Simulation summary

compound; space group; method; ΔHf [eV atom⁻¹]
trigonal Li₂CeN₂; P3̄m1, No. 164; DFT-r2SCAN; -1.1
triclinic Sn₂H₃CPO₃Cl₂; P1̄, No. 2; r2SCAN+rVV10; -1.2
orthorhombic Y₃Rh₂Si₃; Cmcm, No. 63; DFT-r2SCAN; -1.1
CaFeO(AsO4); P-1; r2SCAN+U; -2.2
Ba2V3O9; P21; DFT-r2SCAN; -3.0
monoclinic BaSn₃S₄; Pm, No. 6; DFT-r2SCAN; -1.0
Nb6V3Ni3C2; Imm2; DFT-r2SCAN; -0.4
Mg3PN; Pm-3m; DFT-r2SCAN; -0.9
triclinic Ni₇(PO₄)₆; P1̄, No. 2; r2SCAN+U; -1.9
orthorhombic BaZrTe₃; Pnma, No. 62; r2SCAN+rVV10; -1.5
cubic MgRh₂Sb; Fm3̄m, No. 225; DFT-r2SCAN; -0.5
triclinic K₂NaH₂IO₆·4H₂O; P1̄, No. 2; DFT-r2SCAN; -1.1